Simulation summary

Within RPBE//r²SCAN+rVV10, the etch step (*Si)SiH2F → *SiF + SiH2(g) (SiH2 leaving) on Si(111) covered by 1 ML H (one per top Si atom) (1.15 nm² surface cell) (remark: r2SCAN+rVV10 missed its lab check on barriers; a structure isn't fully relaxed; the products lie above the transition state; the saddle covers only part of the step) is found to have a highest overall barrier between any state and a later state, with the desorption step counted of 2.50 eV.
The reaction Ru(EtCp)2 → C14H17Ru* + H* (by C-H scission; Ru(EtCp)2 = bis(ethylcyclopentadienyl)ruthenium) at a full inhibitor layer of methoxytrimethylsilane (bound by SiMe3(OMe) → SiC4H11O* + ½ H2; 2.5 per nm²) on clean Ru(0001) (in-plane cell area 1.57 nm², pressure of the gas 10 Pa) was studied in transition-state theory on optB88-vdW//r²SCAN+rVV10 (remark: not checked against measurements; an unconfirmed saddle; with estimated vibrations), where its Arrhenius activation energy of the reaction from the adsorbed state at 250 °C equals 1.17 eV, its log10 of the rate constant from the adsorbed state in s⁻¹ at 250 °C equals 1.5, its decadic logarithm of the reverse reaction rate constant, k in s⁻¹, at 250 °C equals 4.4 and its log10 of the reactive sticking coefficient at 250 °C equals -9.6.
Within r²SCAN, a Ga atom (bonded to 5 O; 3.87 Å from the defect) at interstitial H (charge +1; as a hydroxyl; nearest metals Ga at 2.3 Å, Zn at 2.5 Å, Zn at 2.7 Å, In at 2.8 Å and In at 3.5 Å) in a-InGaZnO4 cooled at a rate of 270 × 10¹² K/s (remark: such values missed their lab check; a learned potential made the glass; includes a lasting rearrangement of the glass) is found to have a C_Q (e²qQ/h) of ⁷¹Ga of -13.2 MHz and an asymmetry parameter η of the electric field gradient tensor of 0.52.
gaseous As2⁻ (doublet, anion of: diarsenic) was studied in ωB97X-D3(BJ), where its Hirshfeld partial charge on each arsenic atom equals -0.50 e and its integrated spin density on each As atom (Hirshfeld partitioning) equals 0.50.
a single W adatom on Mo(100) was studied in transition-state theory on RPBE with PBEsol's prefactor (remark: the same calculation in r2SCAN+rVV10 missed its lab check on barriers), where its Γ_hop per path in the easiest direction at 25 °C equals 1.9e-24 s⁻¹, its Γ_hop per path in the easiest direction at 100 °C equals 3.4e-17 s⁻¹, its Γ_hop per path in the easiest direction at 250 °C equals 6.7e-09 s⁻¹ and its Γ_hop per path in the easiest direction at 400 °C equals 0.00026 s⁻¹.
Si-substituted GaN (P63mc, N-site dopant fraction 2.78%, dopant concentration 1.2×10²¹ cm⁻³) (periodically repeated neutral dopants, lattice constants fixed at the undoped r2SCAN values, no SOC) was studied in TASK on r²SCAN geometries (remark: not checked against measurements; the valence band edge is ill-defined), where its computed mean energy of the second-lowest majority-spin impurity band in the gap (above the valence band edge) equals 0.76 eV, its computed bottom of the second-lowest majority-spin impurity band in the gap (above the valence band edge) equals 0.64 eV, its computed top of the second-lowest majority-spin impurity band in the gap (above the valence band edge) equals 1.01 eV, its filling of the second-lowest majority-spin impurity band in the gap equals 100 %, its share on Si of the second-lowest majority-spin impurity band in the gap equals 22 % and its site-projected weight on the neighbors of Si (second in-gap impurity band from the bottom, majority spin) equals 25 %.
Within r²SCAN+rVV10, the reaction Hf-N-H* + AlMe3 → Hf-N-AlMe2* + CH4 (next cycle's ligand exchange; following N-H* + HfCl4 → N-HfCl3* + HCl and then N-HfCl3* + NH3 → N-HfCl2(NH2)* + HCl and then N-HfCl2(NH2)* + NH3 → N-HfCl(NH2)2* + HCl and then N-HfCl(NH2)2* + NH3 → N-Hf(NH2)3* + HCl; the grafted Hf is bonded to one N and two NH2 of the surface) on (0001) surface of β-Si3N4 covered by 6.0 NH2 and 6.0 NH per nm² (1.50 nm² surface cell) (remark: not checked against measurements) is found to have an E_ads before reaction (negative = bound) of -1.94 eV, a net reaction energy including product desorption, from separated reactants to separated products of -2.34 eV, an energy of the separated products relative to the separated reactants, at the best site found of -2.49 eV, a reaction energy ΔE, separated reactants → adsorbed products (before desorption) of -2.49 eV and a product desorption energy of 0.15 eV.
the exit-channel complex of the gas-phase CrO2Cl2 + Zn(C2H5)2 → CrO2(C2H5)Cl + Zn(C2H5)Cl ligand exchange (multiplicity: singlet) was studied in PBE0-D3(BJ)//ωB97X-D3(BJ) (remark: not checked against measurements), where its relative enthalpy ΔH at 298 K (isolated reactants taken as zero) equals -135.3 kJ/mol.
Within transition-state theory on ωB97M(2)//PBE0-D3(BJ), the gas-phase reaction WH6 + H2O → WH5(OH) + H2 (remark: not checked against measurements; the reactants first form a complex; the barrier from the reactants' complex may be much higher) is found to have a log10 of the rate per molecule in s⁻¹ at a co-reactant partial pressure of 100 Pa and 200 °C of 6.6, a log10 of the rate per molecule in s⁻¹ at a co-reactant partial pressure of 100 Pa and 300 °C of 6.1 and a log10 of the rate per molecule in s⁻¹ at a co-reactant partial pressure of 100 Pa and 400 °C of 5.7.
the gas-phase reaction BiH2(SiH3) → BiH + SiH4 was studied in ωB97M-V//PBE0-D3(BJ) (remark: not checked against measurements; spin-orbit coupling is treated only roughly), where its ΔH_298K for the reaction equals 36.7 kJ/mol, its free energy change ΔG for the reaction at 298 K, 1 bar equals 6 kJ/mol, its free energy change ΔG for the reaction at 500 K, 1 bar equals -15 kJ/mol and its free energy change ΔG for the reaction at 700 K, 1 bar equals -35 kJ/mol.
Within r²SCAN+rVV10, SiMe2Cl2 adsorbed on fluorinated α-Al2O3(0001), with 15.3 bridging F per nm² (molecularly adsorbed at 0.73 per nm²) is found to have a Q_Bader(adsorbate), net of 0.02 e and a vacuum level shift upon adsorption of -0.34 eV.
The band of the Si-O stretch of O bonded to Hf and Si (mixed with the symmetric Hf-O stretch of O bonded to Hf and Si; motion of the slab's own bonds; the higher in wavenumber of 2 such; one mode per cell) at the reacting site before the step O-H* + (O)2HfCl2* → (O)3HfCl* + HCl (earlier: HfCl4 binds at O-H and loses Cl as HCl, then the grafted group loses Cl as HCl to another O-H) on a-SiO2 surface at a coverage of 4.1 OH/nm² (cell area 1.5 nm²) was studied in GGA-PBEsol (remark: one small patch, and a learned potential made the glass), where its mean internuclear distance r of the bonds taking part in the stretch equals 1.610 angstrom.
Within HSE, V_O containing one H in amorphous In_2Ga_1Zn_2O_x (remark: a learned potential made the glass; not checked against measurements; leaves out levels buried in the valence band; some of its traps are shallow in r2SCAN, and may ionise in a larger cell) is found to have a standard deviation among sites of the filled Kohn-Sham defect level, charge state -1 of 0.31 eV.
rutile TiO2 with 1 Ca for Ti and 2 interstitial H in 8 formula units (lowest arrangement found, stress-free, space group Cm, the ideal rutile cell's axes a ≤ b) was studied in r²SCAN+rVV10 (remark: not checked against measurements), where its lattice parameter along the a axis equals 4.582 angstrom, its unit cell parameter b equals 4.842 angstrom, its c-axis length equals 3.024 angstrom, its V/Z equals 33.47 Å^3 and its largest departure of a unit-cell angle from 90° equals 3.8 °.
Within HSE06-D3(BJ)//r²SCAN+rVV10, the reaction Zr(OCH3)3* + F* + CH3OH(g) → Zr(OCH3)4* + HF(g) at a top Zr atom (originally bonded to already come out onto the surface, 6.4 Å from its site, and has 6 F) on ZrO2(-111) (monoclinic, fluorinated surface, 18.0 F/nm²) (with surface reconstruction, 1.33 nm² surface cell) (remark: not checked against measurements; includes a rearrangement of the surface; the surface has many rebuilt forms, and lower ones may exist; the surface is metastable, as it has a lower form) is found to have a ligand uptake energy (negative = exothermic) of 0.01 eV.
Within HSE06 (partly with r²SCAN force constants) + T-matrix and Boltzmann transport, V_B in boron nitride (F-43m) (BTE-RTA, T = 300 K, q = -3, n_def = 1e20 cm⁻³, carrier-phonon scattering not included) (remark: the same calculation in r2SCAN missed its lab check on dopants that give free carriers; the defect's scattering is probably a little low; a lower structure may have been missed; this charge state may not be the stable one) is found to have an upper cutoff frequency for 50% of the cumulative phonon thermal conductivity of 7.2 THz and a MFP at the 50% point of the phonon thermal conductivity accumulation function of 460 nm.
Within PBE0-D3(BJ)//ωB97X-D3(BJ), the reaction Ti(GeH3)Cl3(g) + e⁻ → TiCl3(g) + GeH3⁺(g) + 2e⁻ (remark: not checked against measurements) is found to have a minimum energy thermochemically required for the reaction at 0 K of 9.60 eV.
the reaction Rh(acac)3* → Rh(CH3C(O)CHC(CH2)O)(acac)2* + H* on Rh(111) precovered with 5.1 H per nm² (1.57 nm² cell, acac: acetylacetonate) was studied in r²SCAN+rVV10//rev-vdW-DF2 (remark: the same calculation in rev-vdW-DF2 missed its lab check on clean surfaces' barriers; the slab's lower magnetic state isn't used), where its forward activation barrier from the adsorbed reactant equals 0.38 eV and its ΔE_TS relative to the clean surface (gas-phase reference for both) equals 0.12 eV.
an added Al atom in a-LaAlO3 (charge state +1, averaged over cells) was studied in RPA on r²SCAN's orbitals (remark: not checked against measurements; a learned potential made the glass; a saddle is unconfirmed; from 1 of 2 cells), where its shift relative to r2SCAN in the migration barrier over 10 Å from the lowest site equals 0.12 eV.
An O atom (bonded to 4 In; 2.82 Å from the defect) at an O vacancy holding two H (charge 0; as two H on metals; the missing O was bonded to 2 In and 2 Zn; nearest metals Zn at 2.0 Å, In at 2.1 Å, In at 2.2 Å, Zn at 2.5 Å and Zn at 3.4 Å) in amorphous In-Ga-Zn oxide (In:Ga:Zn = 2:1:1) was studied in HSE06 on r²SCAN geometries (remark: such values missed their lab check; a learned potential made the glass), where its C_Q (e²qQ/h) of ¹⁷O equals 2.32 MHz.
N-doped 2H-WSe2 (P63/mmc) with 2.08% of Se sites substituted (6.7×10²⁰ cm⁻³) (layered crystal in bulk form, neutral dopant superlattice, r2SCAN+rVV10 cell parameters of the undoped host, SOC excluded) was studied in LAK on r²SCAN+rVV10 geometries (remark: not checked against measurements; its carriers are neither clearly free nor bound; the valence band edge is ill-defined), where its doping-induced shift of the lowest level of the split valence band edge (minority spin) equals -0.491 eV, its minority-spin spectral weight of the lowest level of the split valence band edge equals 25 %, its shift due to doping of the second-lowest minority-spin level arising from the splitting of the valence band maximum (VBM) equals 0.278 eV and its spectral weight of the second-lowest-energy component of the split valence band maximum in the minority-spin channel equals 70 %.
The reaction I(g) → I(surface) on initially bare Al(110), after adsorbing 4.4 I per nm² (0.90 nm² cell) was studied in RPBE//r²SCAN+rVV10 (remark: r2SCAN+rVV10 missed its lab check), where its mean ΔE_rxn from zero up to this coverage equals -2.26 eV.
Within scalar-relativistic r²SCAN, a free pair of neutral oxygen and yttrium atoms (lowest-lying electronic state obtained) is found to have an E_HOMO at R = 0.15 Å of -4.90 eV, an E_HOMO at R = 0.2 Å of -4.72 eV, an E_HOMO at R = 0.25 Å of -4.95 eV, an E_HOMO at R = 0.3 Å of -4.36 eV, an E_HOMO at R = 0.35 Å of -3.90 eV and an E_HOMO at R = 0.4 Å of -3.76 eV.
Within r²SCAN molecular dynamics, one impact of a neutral 75 eV Ar atom on clean Cu(111) (impact along the surface normal, target point offset 0.1 Å from the highest Cu, lateral distances 0.10 Å to top Cu and 1.36 Å to subsurface Cu (2.1 Å deep), substrate temperature 0 K) (remark: not checked against measurements; the pseudopotentials make the closest collision's repulsion too high; a longer run might end differently; one trajectory, not a mean) is found to have a number of the slab's bonds left broken (between the atoms that remain, after relaxing) of 31 and a number of new bonds in the slab (between the atoms that remain, after relaxing) of 26.
Within HSE06-D3//r²SCAN+rVV10, SiMe3(OEt) adsorbed on bare monoclinic WO3(001) (coverage 0.92 per nm², intact) (remark: not checked against measurements; at best metastable, as a reacted form is lower in r2SCAN+rVV10) is found to have an adsorbate binding energy E_b (more negative = stronger binding) of -0.90 eV.
the aqueous equilibrium [In(H2O)6]³⁺ + C2H4NO2⁻ ⇌ [In(C2H4NO2)(H2O)4]²⁺ + 2 H2O (ligand, in any protonation state: glycinate) was studied in ωB97M-V/SMD//B3LYP-D4 with 12 explicit outer waters (remark: this method missed its lab check; the method's mean absolute error on like measurements is 1.8 log units), where its log₁₀ K_bind (25 °C) equals 9.1 and its standard Gibbs free energy change for the reaction at 25 °C equals -51.9 kJ/mol.
(Ca, Hf)-codoped w-AlN with Ca on 4.17% and Hf on 4.17% of cation sites (σ = 0, single SQS configuration, Al44Ca2Hf2N48) was studied in r²SCAN (remark: the same calculation in HSE06 missed its lab check), where its computed energy gap (counting any defect levels) equals 4.06 eV.
Within r²SCAN+rVV10, the reaction HfH3* + F* + SiH4(g) → HfH4* + SiH3F(g) at a top Hf atom (originally bonded to 6 F) on HfF4(100) (1.52 nm² cell) (remark: not checked against measurements) is found to have a ligand uptake energy (negative = exothermic) of 0.98 eV.
the formation of Al(N(CH3)2)(Cp)* and N(CH3)2* from Al(N(CH3)2)2(Cp)* on RhAl(110) terminated by both Al and Rh atoms was studied in harmonic transition-state theory on rev-vdW-DF2 (remark: this method missed its lab check on barriers), where its lg(k_fwd/s⁻¹) at 200 °C equals 5.9, its lg(k_fwd/s⁻¹) at 300 °C equals 7.5, its lg(k_fwd/s⁻¹) at 400 °C equals 8.6, its log10 k_b (s⁻¹ per site, unit coverages) at 300 °C equals 5.3 and its log10 of the reactive sticking coefficient at 300 °C equals 0.0.
the GeH(SiH3)F-H + H2O2 reaction (aqueous Ge-H oxidation, cluster model of SiGe) (reactants plus 3 explicit H2O, etchant conc. 1 M, multistep oxidative route) was studied in ωB97M-V/C-PCM//B3LYP-D4 (remark: this method missed its lab check; the change with temperature is unreliable; probably too high, as this functional overestimates saddles with a long O-O bond; ωB97M-V's barriers for Ge and SiGe are far above those from measured etch rates), where its log10 of the Eyring rate constant per bond (s⁻¹) at 80 °C and 1 M etchant equals -9.5.
Within r²SCAN, an In atom (bonded to 6 O at 2.14 to 2.37 Å) in amorphous oxide with a metal composition of In:Ga:Zn = 2:2:1 (pristine structure from quench run 7) (remark: such values missed their lab check, which had only other elements; a learned potential made the glass) is found to have a ¹¹⁵In C_Q of -134 MHz and an asymmetry parameter η of the electric field gradient tensor of 0.63.
2H-MoSe2 (P63/mmc) with V on 12.5% of the Mo sites (2.0×10²¹ cm⁻³) (bulk layered crystal, periodic array of neutral dopants, at the undoped r2SCAN+rVV10 lattice, no spin-orbit coupling) was studied in r²SCAN on r²SCAN+rVV10 geometries (remark: not checked against measurements), where its mean energy of the minority-spin V d level in the conduction band (above the valence band edge) equals 1.82 eV, its bottom of the minority-spin V d level in the conduction band (above the valence band edge) equals 1.22 eV, its top of the minority-spin V d level in the conduction band (above the valence band edge) equals 2.29 eV, its occupancy of the minority-spin V d level in the conduction band equals 0.0 % and its share on V of the minority-spin V d level in the conduction band equals 36 %.